DFT results

## corundum-type diindium trioxide (R-3c), under biaxial strain of -2% in the (0001) plane
DFT (PBEsol) results
average of the two in-plane principal stresses (tension taken as positive): -6.418 GPa